Relaxed structures from a DFT study of interstitial O at the Σ3 (112)[1-10] symmetric tilt grain boundary in CsCl-type RuAl

They can include metastable forms and reference structures, such as a clean host or a free molecule. Learned potentials proposed many of the starting structures, and made any amorphous part.

A slab (Al88ORu88, net moment 8 μB), relaxed in r2SCAN with the first 24 atoms held:
177
Lattice="8.4373 5.1668 0 -8.4373 5.1668 0 0 0 38.54" pbc="T T F"
Al -1.054 2.571 17.3
Al 3.165 2.571 17.3
Al -1.054 7.738 17.3
Al 3.165 7.738 17.3
Ru -5.272 5.135 17.399
Ru -1.054 5.135 17.399
Ru 3.165 5.136 17.399
Ru 7.383 5.135 17.399
Al 1.055 0.956 18.665
Ru -3.163 3.521 18.657
Ru 1.055 3.522 18.657
Ru 5.274 3.521 18.657
Al -3.163 6.123 18.665
Al 1.055 6.123 18.665
Al 5.274 6.123 18.665
Ru 1.055 8.688 18.657
Ru -5.272 5.139 19.915
Ru -1.054 5.139 19.915
Ru 3.165 5.139 19.915
Ru 7.383 5.139 19.915
Al -1.054 2.576 20.02
Al 3.165 2.576 20.02
Al -1.054 7.743 20.02
Al 3.165 7.743 20.02
O 1.056 1.164 5.276
Al 1.054 2.555 6.389
Al -3.193 2.458 6.497
Ru -7.381 4.949 6.504
Ru -3.128 5.062 6.543
Ru 1.058 5.099 6.524
Ru 5.243 5.062 6.543
Al -3.134 7.625 6.497
Al 1.055 7.581 6.478
Ru -5.305 3.584 7.51
Ru -1.08 3.554 7.503
Ru 3.189 3.555 7.503
Ru -1.022 8.749 7.51
Al -1.1 0.962 7.673
Al -5.224 6.13 7.672
Al -1.045 6.13 7.653
Al 3.159 6.13 7.653
Ru 1.056 1.687 8.768
Al -3.171 4.306 8.909
Al 1.056 4.287 8.884
Al 5.283 4.306 8.908
Ru -3.144 6.903 8.88
Ru 1.056 6.894 8.87
Ru 5.256 6.903 8.88
Al 1.056 9.448 8.98
Al -1.041 2.613 10.004
Al 3.154 2.613 10.004
Al -1.047 7.783 10.032
Al 3.159 7.783 10.032
Ru -5.269 5.191 10.071
Ru -1.05 5.179 10.063
Ru 3.163 5.18 10.063
Ru 7.381 5.191 10.072
Al 1.057 0.856 11.276
Ru -3.16 3.432 11.284
Ru 1.056 3.421 11.265
Ru 5.272 3.431 11.284
Al -3.155 6.017 11.301
Al 1.057 6.01 11.292
Al 5.267 6.017 11.301
Ru 1.055 8.593 11.315
Ru -1.053 1.727 12.47
Al -5.266 4.312 12.498
Al -1.05 4.309 12.49
Al 3.16 4.31 12.489
Ru -5.271 6.894 12.47
Ru -1.05 6.892 12.482
Ru 3.163 6.893 12.482
Al -1.061 9.479 12.498
Al -3.162 2.565 13.734
Al 1.056 2.565 13.726
Ru -7.382 5.158 13.723
Ru -3.161 5.155 13.73
Ru 1.055 5.152 13.723
Ru 5.271 5.155 13.73
Al -3.163 7.731 13.733
Al 1.056 7.728 13.75
Al -1.055 0.874 14.905
Ru -5.271 3.449 14.923
Ru -1.054 3.447 14.92
Ru 3.164 3.447 14.92
Al -5.275 6.04 14.905
Al -1.054 6.038 14.91
Al 3.161 6.039 14.91
Ru -1.056 8.615 14.923
Al -3.163 4.265 16.142
Al 1.054 4.266 16.139
Al 5.272 4.265 16.142
Al 1.055 9.434 16.139
Ru 1.054 1.679 16.203
Ru -3.165 6.846 16.204
Ru 1.054 6.845 16.208
Ru 5.273 6.846 16.205
Ru 1.054 1.69 21.119
Ru -3.165 6.856 21.119
Ru 1.054 6.856 21.119
Ru 5.273 6.856 21.119
Al -3.164 4.276 21.177
Al 1.054 4.277 21.177
Al 5.273 4.276 21.177
Al 1.054 9.443 21.177
Al -1.056 0.877 22.4
Ru -5.273 3.457 22.395
Ru -1.055 3.457 22.395
Ru 3.164 3.457 22.395
Al -5.275 6.044 22.4
Al -1.056 6.043 22.4
Al 3.162 6.043 22.4
Ru -1.055 8.624 22.395
Al -3.164 2.584 23.592
Al 1.055 2.583 23.592
Ru -7.383 5.172 23.595
Ru -3.164 5.172 23.595
Ru 1.054 5.172 23.595
Ru 5.273 5.172 23.595
Al -3.164 7.75 23.592
Al 1.055 7.75 23.592
Ru -1.054 1.735 24.824
Al -5.273 4.318 24.824
Al -1.054 4.318 24.824
Al 3.164 4.318 24.824
Ru -5.272 6.901 24.824
Ru -1.054 6.901 24.824
Ru 3.165 6.901 24.824
Al -1.054 9.485 24.824
Al 1.056 0.861 26.032
Ru -3.163 3.443 26.049
Ru 1.056 3.443 26.049
Ru 5.274 3.443 26.049
Al -3.163 6.027 26.032
Al 1.056 6.027 26.032
Al 5.274 6.027 26.032
Ru 1.056 8.61 26.049
Al -1.053 2.589 27.251
Al 3.165 2.589 27.251
Ru -5.272 5.167 27.255
Ru -1.053 5.166 27.255
Ru 3.165 5.167 27.255
Ru 7.384 5.166 27.255
Al -1.053 7.755 27.251
Al 3.165 7.755 27.251
Ru 1.056 1.742 28.467
Al -3.162 4.338 28.51
Al 1.056 4.338 28.51
Al 5.275 4.338 28.51
Ru -3.163 6.909 28.467
Ru 1.056 6.909 28.467
Ru 5.274 6.909 28.467
Al 1.057 9.505 28.51
Al -1.054 0.859 29.638
Al -5.272 6.026 29.639
Al -1.054 6.025 29.638
Al 3.165 6.026 29.639
Ru -5.272 3.454 29.677
Ru -1.053 3.453 29.677
Ru 3.165 3.454 29.677
Ru -1.053 8.619 29.677
Al -3.163 2.675 30.885
Al 1.057 2.675 30.885
Al -3.163 7.842 30.885
Al 1.057 7.842 30.885
Ru -7.383 5.276 31.017
Ru -3.164 5.276 31.017
Ru 1.054 5.276 31.017
Ru 5.273 5.276 31.017
Ru -1.053 1.643 32.009
Al -5.274 4.205 32.042
Al -1.056 4.204 32.042
Al 3.163 4.205 32.042
Ru -5.272 6.81 32.01
Ru -1.053 6.809 32.009
Ru 3.166 6.81 32.01
Al -1.056 9.371 32.042

A slab (Al88ORu88, net moment 9 μB), relaxed in r2SCAN with the first 24 atoms held:
177
Lattice="8.4373 5.1668 0 -8.4373 5.1668 0 0 0 38.54" pbc="T T F"
Al -1.054 2.571 17.3
Al 3.165 2.571 17.3
Al -1.054 7.738 17.3
Al 3.165 7.738 17.3
Ru -5.272 5.135 17.399
Ru -1.054 5.135 17.399
Ru 3.165 5.136 17.399
Ru 7.383 5.135 17.399
Al 1.055 0.956 18.665
Ru -3.163 3.521 18.657
Ru 1.055 3.522 18.657
Ru 5.274 3.521 18.657
Al -3.163 6.123 18.665
Al 1.055 6.123 18.665
Al 5.274 6.123 18.665
Ru 1.055 8.688 18.657
Ru -5.272 5.139 19.915
Ru -1.054 5.139 19.915
Ru 3.165 5.139 19.915
Ru 7.383 5.139 19.915
Al -1.054 2.576 20.02
Al 3.165 2.576 20.02
Al -1.054 7.743 20.02
Al 3.165 7.743 20.02
Al -3.165 2.477 6.499
Al 1.054 2.477 6.499
Ru -7.38 5.082 6.528
Ru -3.161 5.082 6.529
Ru 1.057 5.082 6.528
Ru 5.276 5.082 6.529
Al -3.165 7.643 6.499
Al 1.054 7.643 6.499
Ru -5.274 3.548 7.521
Ru -1.055 3.548 7.521
Ru 3.163 3.548 7.521
Ru -1.055 8.715 7.521
Al -1.052 0.948 7.648
Al -5.271 6.114 7.648
Al -1.052 6.114 7.648
Al 3.166 6.114 7.648
Ru 1.056 1.722 8.864
Al -3.163 4.294 8.901
Al 1.056 4.294 8.901
Al 5.274 4.294 8.901
Ru -3.162 6.888 8.864
Ru 1.056 6.888 8.864
Ru 5.275 6.888 8.864
Al 1.055 9.461 8.901
Al -1.053 2.615 10.022
Al 3.166 2.615 10.022
Al -1.053 7.782 10.022
Al 3.166 7.782 10.022
Ru -5.272 5.185 10.065
Ru -1.054 5.185 10.065
Ru 3.165 5.185 10.065
Ru 7.383 5.185 10.065
Al 1.056 0.852 11.297
Ru -3.163 3.432 11.286
Ru 1.055 3.432 11.286
Ru 5.274 3.432 11.286
Al -3.163 6.019 11.297
Al 1.056 6.019 11.297
Al 5.274 6.019 11.297
Ru 1.055 8.599 11.286
Ru -1.054 1.729 12.478
Al -5.273 4.315 12.492
Al -1.054 4.315 12.492
Al 3.164 4.315 12.492
Ru -5.272 6.896 12.478
Ru -1.053 6.896 12.478
Ru 3.165 6.896 12.478
Al -1.054 9.481 12.492
Al -3.163 2.566 13.734
Al 1.056 2.566 13.734
Ru -7.383 5.157 13.729
Ru -3.164 5.157 13.729
Ru 1.055 5.157 13.729
Ru 5.273 5.157 13.729
Al -3.163 7.733 13.734
Al 1.056 7.733 13.734
Al -1.056 0.874 14.909
Ru -1.054 3.45 14.921
Ru -5.273 3.45 14.921
Ru 3.164 3.45 14.921
Al -5.275 6.041 14.908
Al -1.056 6.041 14.908
Al 3.163 6.042 14.908
Ru -1.054 8.617 14.921
Al -3.164 4.267 16.141
Al 1.054 4.267 16.141
Al 5.273 4.267 16.141
Al 1.054 9.434 16.141
Ru 1.054 1.68 16.205
Ru -3.165 6.847 16.205
Ru 1.054 6.847 16.205
Ru 5.272 6.847 16.205
Ru 1.054 1.689 21.119
Ru -3.165 6.855 21.118
Ru 1.054 6.855 21.12
Ru 5.272 6.856 21.119
Al -3.165 4.276 21.179
Al 1.054 4.276 21.176
Al 5.274 4.276 21.175
Al 1.055 9.443 21.178
Al -1.055 0.876 22.399
Ru -5.274 3.457 22.4
Ru -1.054 3.457 22.394
Ru 3.164 3.456 22.391
Al -5.275 6.043 22.401
Al -1.058 6.043 22.402
Al 3.162 6.044 22.402
Ru -1.055 8.623 22.394
Al -3.162 2.583 23.593
Al 1.058 2.584 23.591
Ru -7.382 5.171 23.598
Ru -3.165 5.171 23.599
Ru 1.053 5.173 23.591
Ru 5.274 5.172 23.59
Al -3.165 7.75 23.59
Al 1.053 7.751 23.595
Ru -1.049 1.734 24.821
Al -5.274 4.321 24.835
Al -1.053 4.317 24.823
Al 3.163 4.316 24.811
Ru -5.27 6.9 24.825
Ru -1.058 6.901 24.826
Ru 3.165 6.907 24.825
Al -1.057 9.483 24.819
Al 1.061 0.862 26.037
Ru 1.06 3.443 26.045
Ru 5.27 3.442 26.043
Al -3.165 6.024 26.042
Al 1.052 6.028 26.025
Al 5.281 6.026 26.022
Ru -3.162 3.443 26.05
Ru 1.051 8.611 26.056
Al -1.045 2.583 27.247
Ru 3.167 5.171 27.229
Ru 7.386 5.162 27.244
Al 3.166 2.584 27.254
Ru -5.274 5.166 27.276
Ru -1.05 5.161 27.255
Al -1.062 7.755 27.257
Al 3.161 7.768 27.264
Ru 1.056 1.726 28.485
Al -3.161 4.337 28.518
Al 1.064 4.337 28.501
Al 5.281 4.34 28.497
Ru -3.163 6.907 28.477
Ru 1.051 6.913 28.461
Ru 5.273 6.913 28.451
Al 1.052 9.504 28.534
Al -1.069 0.85 29.609
Al -1.044 6.023 29.63
Al 3.16 6.034 29.585
Ru -1.039 3.441 29.677
Ru -5.281 3.46 29.729
Ru 3.184 3.475 29.666
Al -5.267 6.036 29.663
Ru -1.064 8.626 29.691
Al 1.094 2.695 30.839
Al -3.132 2.667 30.858
Al -3.203 7.819 30.912
Al 1.041 7.824 30.881
Ru -3.134 5.255 31.013
Ru 1.075 5.283 31.023
Ru 5.267 5.291 31.018
Ru -7.427 5.287 31.135
Ru -1.035 1.623 31.987
Al -1.03 4.186 32.047
Ru 3.199 6.696 31.96
Ru -5.333 6.793 32.029
Ru -1.066 6.774 31.999
Al -5.107 4.029 32.145
Al 3.175 4.126 32.066
Al -1.131 9.312 32.062
O -6.184 5.204 32.89

A slab (Al88ORu88, net moment 8 μB), relaxed in r2SCAN with the first 24 atoms held:
177
Lattice="8.4373 5.1668 0 -8.4373 5.1668 0 0 0 38.54" pbc="T T F"
Al -1.054 2.571 17.3
Al 3.165 2.571 17.3
Al -1.054 7.738 17.3
Al 3.165 7.738 17.3
Ru -5.272 5.135 17.399
Ru -1.054 5.135 17.399
Ru 3.165 5.136 17.399
Ru 7.383 5.135 17.399
Al 1.055 0.956 18.665
Ru -3.163 3.521 18.657
Ru 1.055 3.522 18.657
Ru 5.274 3.521 18.657
Al -3.163 6.123 18.665
Al 1.055 6.123 18.665
Al 5.274 6.123 18.665
Ru 1.055 8.688 18.657
Ru -5.272 5.139 19.915
Ru -1.054 5.139 19.915
Ru 3.165 5.139 19.915
Ru 7.383 5.139 19.915
Al -1.054 2.576 20.02
Al 3.165 2.576 20.02
Al -1.054 7.743 20.02
Al 3.165 7.743 20.02
Al -3.165 2.477 6.499
Al 1.054 2.477 6.499
Ru -7.38 5.082 6.529
Ru -3.161 5.082 6.528
Ru 1.057 5.082 6.529
Ru 5.276 5.082 6.528
Al -3.165 7.644 6.499
Al 1.054 7.644 6.499
Ru -5.274 3.548 7.521
Ru -1.055 3.548 7.521
Ru 3.163 3.548 7.521
Ru -1.055 8.715 7.521
Al -1.052 0.948 7.648
Al -5.271 6.115 7.648
Al -1.052 6.115 7.648
Al 3.166 6.115 7.648
Ru 1.056 1.722 8.864
Al -3.163 4.295 8.901
Al 1.055 4.295 8.901
Al 5.274 4.295 8.901
Ru -3.162 6.889 8.864
Ru 1.056 6.888 8.864
Ru 5.275 6.889 8.864
Al 1.055 9.461 8.901
Al -1.053 2.615 10.022
Al 3.166 2.615 10.022
Al -1.053 7.782 10.022
Al 3.166 7.782 10.022
Ru -5.272 5.185 10.065
Ru -1.054 5.185 10.065
Ru 3.165 5.185 10.065
Ru 7.383 5.185 10.065
Al 1.056 0.852 11.297
Ru -3.163 3.433 11.286
Ru 1.055 3.433 11.286
Ru 5.274 3.433 11.286
Al -3.163 6.019 11.297
Al 1.056 6.019 11.297
Al 5.275 6.019 11.297
Ru 1.055 8.599 11.286
Ru -1.054 1.729 12.478
Al -5.273 4.315 12.492
Al -1.054 4.315 12.492
Al 3.164 4.315 12.492
Ru -5.272 6.896 12.478
Ru -1.054 6.896 12.478
Ru 3.165 6.896 12.478
Al -1.054 9.482 12.492
Al -3.163 2.566 13.734
Al 1.056 2.566 13.734
Ru -7.383 5.157 13.729
Ru -3.164 5.157 13.729
Ru 1.054 5.157 13.728
Ru 5.273 5.157 13.729
Al -3.163 7.733 13.734
Al 1.056 7.733 13.734
Al -1.056 0.874 14.909
Ru -1.054 3.45 14.921
Ru -5.273 3.45 14.921
Ru 3.164 3.45 14.921
Al -5.275 6.041 14.908
Al -1.056 6.041 14.908
Al 3.162 6.041 14.908
Ru -1.054 8.617 14.921
Al -3.164 4.267 16.141
Al 1.054 4.267 16.141
Al 5.273 4.267 16.141
Al 1.054 9.434 16.141
Ru 1.054 1.681 16.205
Ru -3.165 6.847 16.205
Ru 1.054 6.847 16.205
Ru 5.272 6.847 16.205
Ru 1.054 1.69 21.119
Ru -3.165 6.857 21.12
Ru 1.054 6.856 21.118
Ru 5.272 6.856 21.118
Al -3.164 4.277 21.176
Al 1.055 4.277 21.178
Al 5.273 4.277 21.177
Al 1.053 9.444 21.176
Al -1.058 0.877 22.399
Ru -5.274 3.457 22.391
Ru -1.055 3.457 22.395
Ru 3.164 3.458 22.398
Al -5.275 6.045 22.403
Al -1.055 6.044 22.399
Al 3.162 6.044 22.403
Ru -1.055 8.624 22.396
Al -3.166 2.583 23.59
Al 1.055 2.585 23.595
Ru -7.385 5.173 23.593
Ru -3.162 5.173 23.592
Ru 1.055 5.171 23.596
Ru 5.272 5.171 23.596
Al 1.057 7.75 23.59
Al -3.164 7.751 23.596
Ru -1.057 1.736 24.822
Al -5.273 4.315 24.807
Al -1.054 4.319 24.824
Al 3.164 4.32 24.833
Ru -5.273 6.905 24.83
Ru -1.05 6.903 24.822
Ru 3.165 6.899 24.829
Al -1.055 9.486 24.825
Al 1.049 0.861 26.026
Ru -3.166 3.443 26.044
Al -3.156 6.028 26.026
Al 1.061 6.025 26.035
Al 5.27 6.026 26.035
Ru 1.059 8.609 26.044
Ru 1.056 3.444 26.056
Ru 5.274 3.444 26.056
Al -1.061 2.591 27.246
Ru -5.272 5.164 27.225
Al -1.046 7.758 27.246
Al 3.165 2.597 27.272
Ru -1.051 5.17 27.255
Ru 3.166 5.159 27.276
Ru 7.382 5.17 27.257
Al 3.166 7.75 27.255
Ru 1.052 1.753 28.46
Al -3.168 4.344 28.499
Al 1.067 4.341 28.528
Al 5.265 4.341 28.528
Ru -3.159 6.92 28.46
Ru 1.059 6.908 28.468
Ru 5.272 6.908 28.467
Al 1.063 9.511 28.5
Al -1.045 0.874 29.631
Al -5.272 6.018 29.559
Al -1.062 6.041 29.628
Ru -5.271 3.465 29.669
Ru -1.072 3.472 29.662
Al 3.165 6.024 29.654
Ru -1.034 8.638 29.662
Ru 3.165 3.425 29.771
Al -3.17 2.695 30.879
Al 1.009 2.694 30.861
Al -3.116 7.861 30.861
Al 1.067 7.862 30.88
Ru -7.349 5.316 31.029
Ru -3.196 5.318 31.029
Ru 1.028 5.288 31.036
Ru 5.298 5.288 31.035
Ru -1.087 1.628 31.995
Al -1.085 4.19 32.045
Ru -5.272 6.682 32.033
Ru -1.017 6.793 31.993
Ru 3.168 6.831 32.013
Al -1.024 9.358 32.044
Al -5.271 4.145 32.063
Al 3.163 4.287 32.153
O 3.164 2.895 33.264

A slab (Al88ORu88, net moment 8.8 μB), relaxed in r2SCAN with the first 24 atoms held:
177
Lattice="8.4373 5.1668 0 -8.4373 5.1668 0 0 0 38.54" pbc="T T F"
Al -1.054 2.571 17.3
Al 3.165 2.571 17.3
Al -1.054 7.738 17.3
Al 3.165 7.738 17.3
Ru -5.272 5.135 17.399
Ru -1.054 5.135 17.399
Ru 3.165 5.136 17.399
Ru 7.383 5.135 17.399
Al 1.055 0.956 18.665
Ru -3.163 3.521 18.657
Ru 1.055 3.522 18.657
Ru 5.274 3.521 18.657
Al -3.163 6.123 18.665
Al 1.055 6.123 18.665
Al 5.274 6.123 18.665
Ru 1.055 8.688 18.657
Ru -5.272 5.139 19.915
Ru -1.054 5.139 19.915
Ru 3.165 5.139 19.915
Ru 7.383 5.139 19.915
Al -1.054 2.576 20.02
Al 3.165 2.576 20.02
Al -1.054 7.743 20.02
Al 3.165 7.743 20.02
Al -3.165 2.477 6.499
Al 1.054 2.477 6.499
Ru -7.38 5.082 6.529
Ru -3.161 5.082 6.529
Ru 1.057 5.082 6.529
Ru 5.276 5.082 6.529
Al -3.165 7.644 6.499
Al 1.054 7.644 6.499
Ru -5.274 3.549 7.521
Ru -1.055 3.549 7.521
Ru 3.163 3.549 7.521
Ru -1.055 8.716 7.521
Al -1.052 0.949 7.648
Al -5.271 6.115 7.648
Al -1.052 6.115 7.648
Al 3.166 6.115 7.648
Ru 1.056 1.722 8.864
Al -3.163 4.295 8.901
Al 1.056 4.295 8.901
Al 5.274 4.295 8.901
Ru -3.162 6.889 8.864
Ru 1.056 6.889 8.864
Ru 5.275 6.889 8.864
Al 1.055 9.462 8.901
Al -1.053 2.616 10.022
Al 3.166 2.616 10.022
Al -1.053 7.783 10.022
Al 3.166 7.783 10.022
Ru -5.272 5.186 10.065
Ru -1.054 5.186 10.065
Ru 3.165 5.186 10.065
Ru 7.383 5.186 10.065
Al 1.056 0.852 11.297
Ru -3.163 3.433 11.286
Ru 1.055 3.433 11.286
Ru 5.274 3.433 11.286
Al -3.163 6.019 11.297
Al 1.056 6.019 11.297
Al 5.275 6.019 11.297
Ru 1.055 8.6 11.286
Ru -1.053 1.73 12.478
Al -5.273 4.315 12.492
Al -1.054 4.315 12.492
Al 3.164 4.315 12.492
Ru -5.272 6.897 12.478
Ru -1.053 6.896 12.478
Ru 3.165 6.897 12.478
Al -1.054 9.482 12.492
Al -3.163 2.566 13.734
Al 1.056 2.566 13.734
Ru -7.383 5.157 13.729
Ru -3.164 5.157 13.729
Ru 1.054 5.157 13.729
Ru 5.273 5.157 13.729
Al -3.163 7.733 13.734
Al 1.056 7.733 13.734
Al -1.056 0.875 14.909
Ru -5.273 3.45 14.921
Ru -1.054 3.45 14.921
Ru 3.164 3.451 14.921
Al -5.275 6.042 14.909
Al -1.056 6.041 14.909
Al 3.163 6.042 14.908
Ru -1.054 8.617 14.921
Al -3.164 4.267 16.141
Al 1.054 4.267 16.141
Al 5.273 4.267 16.141
Al 1.054 9.434 16.141
Ru 1.054 1.68 16.205
Ru -3.165 6.847 16.205
Ru 1.054 6.847 16.205
Ru 5.272 6.847 16.205
Ru 1.054 1.689 21.118
Ru -3.165 6.856 21.118
Ru 1.054 6.856 21.119
Ru 5.272 6.856 21.12
Al -3.165 4.276 21.178
Al 1.054 4.276 21.176
Al 5.273 4.277 21.176
Al 1.055 9.443 21.178
Al -1.054 0.876 22.4
Ru -5.273 3.458 22.401
Ru -1.054 3.456 22.394
Ru 3.164 3.456 22.391
Al -5.275 6.044 22.401
Al -1.058 6.043 22.4
Al 3.162 6.045 22.403
Ru -1.055 8.623 22.394
Al -3.162 2.584 23.595
Al 1.057 2.583 23.59
Ru -7.38 5.171 23.598
Ru -3.166 5.171 23.597
Ru 1.052 5.173 23.592
Ru 5.275 5.173 23.591
Al -3.165 7.75 23.59
Al 1.053 7.751 23.594
Ru -1.05 1.733 24.823
Al -5.272 4.325 24.841
Al -1.054 4.316 24.82
Al 3.164 4.319 24.81
Ru -5.272 6.903 24.826
Ru -1.057 6.9 24.823
Ru 3.164 6.91 24.827
Al -1.054 9.482 24.819
Al 1.062 0.861 26.036
Ru 1.06 3.445 26.044
Ru 5.271 3.445 26.044
Al -3.168 6.027 26.036
Al 1.05 6.031 26.026
Al 5.28 6.032 26.025
Ru -3.162 3.445 26.054
Ru 1.055 8.612 26.054
Al -1.044 2.586 27.247
Ru -1.053 5.162 27.248
Ru 3.166 5.179 27.225
Ru 7.384 5.162 27.247
Al -1.061 7.752 27.248
Al 3.166 2.593 27.25
Ru -5.271 5.175 27.287
Al 3.166 7.777 27.274
Ru 1.066 1.738 28.472
Al -3.153 4.329 28.52
Al 1.062 4.34 28.498
Al 5.271 4.341 28.498
Ru -3.172 6.905 28.472
Ru 1.052 6.913 28.463
Ru 5.279 6.914 28.462
Al 1.049 9.496 28.52
Al -1.06 0.839 29.617
Al -1.046 6.006 29.618
Al 3.166 6.033 29.581
Ru -1.019 3.43 29.677
Ru -5.272 3.46 29.745
Ru 3.166 3.479 29.663
Al -5.272 6.045 29.71
Ru -1.087 8.597 29.677
Al -3.133 2.68 30.885
Al 1.129 2.658 30.906
Al -3.235 7.824 30.907
Al 1.026 7.848 30.885
Ru -7.446 5.261 30.978
Ru -3.1 5.26 30.977
Ru 1.077 5.292 31.017
Ru 5.253 5.293 31.016
Ru -1.043 1.615 31.986
Al -1.004 4.181 32.036
Ru 3.164 6.72 31.957
Ru -1.063 6.783 31.988
Al -1.106 9.348 32.037
Al 3.165 4.122 32.062
Ru -5.272 6.768 32.123
Al -5.273 4.088 32.174
O -5.267 5.361 33.382

A slab (Al88ORu88, net moment 9 μB), relaxed in r2SCAN with the first 24 atoms held:
177
Lattice="8.4373 5.1668 0 -8.4373 5.1668 0 0 0 38.54" pbc="T T F"
Al -1.054 2.571 17.3
Al 3.165 2.571 17.3
Al -1.054 7.738 17.3
Al 3.165 7.738 17.3
Ru -5.272 5.135 17.399
Ru -1.054 5.135 17.399
Ru 3.165 5.136 17.399
Ru 7.383 5.135 17.399
Al 1.055 0.956 18.665
Ru -3.163 3.521 18.657
Ru 1.055 3.522 18.657
Ru 5.274 3.521 18.657
Al -3.163 6.123 18.665
Al 1.055 6.123 18.665
Al 5.274 6.123 18.665
Ru 1.055 8.688 18.657
Ru -5.272 5.139 19.915
Ru -1.054 5.139 19.915
Ru 3.165 5.139 19.915
Ru 7.383 5.139 19.915
Al -1.054 2.576 20.02
Al 3.165 2.576 20.02
Al -1.054 7.743 20.02
Al 3.165 7.743 20.02
Al -3.165 2.477 6.499
Al 1.054 2.477 6.499
Ru -7.38 5.082 6.529
Ru -3.161 5.082 6.529
Ru 1.057 5.082 6.529
Ru 5.276 5.082 6.529
Al -3.165 7.644 6.499
Al 1.054 7.644 6.499
Ru -5.274 3.548 7.521
Ru -1.055 3.548 7.521
Ru 3.163 3.548 7.521
Ru -1.055 8.715 7.521
Al -1.052 0.948 7.648
Al -5.271 6.115 7.648
Al -1.052 6.115 7.648
Al 3.166 6.115 7.648
Ru 1.056 1.722 8.864
Al -3.163 4.295 8.901
Al 1.055 4.295 8.901
Al 5.274 4.295 8.901
Ru -3.162 6.889 8.864
Ru 1.056 6.889 8.864
Ru 5.275 6.889 8.864
Al 1.055 9.461 8.901
Al -1.053 2.616 10.022
Al 3.166 2.616 10.022
Al -1.053 7.782 10.022
Al 3.166 7.782 10.022
Ru -5.272 5.185 10.065
Ru -1.054 5.185 10.065
Ru 3.165 5.185 10.065
Ru 7.383 5.185 10.065
Al 1.056 0.852 11.297
Ru -3.163 3.433 11.286
Ru 1.055 3.433 11.286
Ru 5.274 3.433 11.286
Al -3.163 6.019 11.297
Al 1.056 6.019 11.297
Al 5.275 6.019 11.297
Ru 1.055 8.6 11.286
Ru -1.054 1.73 12.478
Al -5.273 4.315 12.492
Al -1.054 4.315 12.493
Al 3.164 4.315 12.493
Ru -5.272 6.896 12.478
Ru -1.054 6.896 12.478
Ru 3.165 6.896 12.478
Al -1.054 9.482 12.492
Al -3.163 2.566 13.734
Al 1.056 2.567 13.734
Ru -7.383 5.157 13.729
Ru -3.164 5.157 13.729
Ru 1.055 5.157 13.729
Ru 5.273 5.157 13.729
Al -3.163 7.733 13.734
Al 1.056 7.733 13.734
Al -1.056 0.875 14.908
Ru -5.273 3.45 14.921
Ru -1.054 3.45 14.921
Ru 3.165 3.45 14.921
Al -5.275 6.041 14.909
Al -1.056 6.041 14.909
Al 3.163 6.041 14.909
Ru -1.054 8.617 14.921
Al -3.164 4.267 16.141
Al 1.054 4.267 16.142
Al 5.273 4.267 16.141
Al 1.055 9.434 16.141
Ru 1.054 1.681 16.205
Ru -3.165 6.847 16.204
Ru 1.054 6.848 16.204
Ru 5.272 6.847 16.205
Ru 1.054 1.688 21.12
Ru -3.165 6.856 21.118
Ru 1.052 6.855 21.116
Ru 5.273 6.856 21.119
Al -3.162 4.276 21.18
Al 1.054 4.273 21.174
Al 5.271 4.276 21.176
Al 1.054 9.442 21.175
Al -1.057 0.877 22.402
Ru -5.273 3.458 22.393
Ru -1.053 3.456 22.402
Ru 3.163 3.457 22.398
Al -5.271 6.044 22.403
Al -1.058 6.044 22.404
Al 3.16 6.045 22.398
Ru -1.057 8.622 22.389
Al -3.163 2.582 23.589
Al 1.056 2.578 23.599
Ru -7.38 5.168 23.589
Ru -3.162 5.169 23.602
Ru 1.052 5.165 23.589
Ru 5.268 5.171 23.593
Al -3.162 7.748 23.591
Al 1.052 7.747 23.583
Ru -1.06 1.735 24.827
Al -5.277 4.318 24.825
Al -1.051 4.323 24.847
Al 3.164 4.321 24.832
Ru -5.264 6.901 24.83
Ru -1.054 6.901 24.827
Ru 3.162 6.904 24.816
Al -1.057 9.482 24.806
Al 1.062 0.859 26.015
Ru -3.164 3.446 26.042
Ru 5.275 3.447 26.044
Al 1.061 6.021 26.007
Al 5.253 6.03 26.033
Ru 1.046 8.601 26.041
Ru 1.062 3.44 26.054
Al -3.147 6.03 26.051
Al -1.062 2.61 27.248
Ru 7.37 5.174 27.219
Al 3.145 7.753 27.239
Al 3.184 2.591 27.262
Ru -5.263 5.163 27.257
Ru -1.018 5.203 27.295
Ru 3.146 5.179 27.27
Al -1.057 7.769 27.257
Al 1.049 9.51 28.443
Ru 1.052 1.74 28.451
Al 1.055 4.316 28.515
Al 5.249 4.348 28.487
Al -3.112 4.355 28.476
Ru -3.131 6.914 28.5
Ru 1.03 6.889 28.521
Ru 5.242 6.931 28.47
Al -1.084 0.887 29.539
Al -5.288 6.055 29.608
Ru -1.063 3.443 29.691
Ru -5.244 3.465 29.664
Ru 3.169 3.459 29.69
Al 3.202 6.002 29.703
Ru -1.068 8.635 29.714
Al -1.074 6.033 29.807
Ru 1.109 7.931 30.808
Al -3.177 2.597 30.923
Al 1.067 2.677 30.876
Al -3.182 7.783 30.879
Ru -3.28 5.173 30.982
Ru -7.472 5.307 30.96
Ru 1.038 5.198 31.059
Ru 5.429 5.191 31.057
Ru -1.024 1.48 31.967
Al -1.097 4.221 31.995
Al 3.265 4.267 32.048
Ru -5.286 6.786 31.988
Al -5.431 4.206 32.094
Ru 3.102 6.856 32.053
Al -0.947 9.14 32.269
Al 0.625 6.725 32.959
O -0.51 7.925 33.439
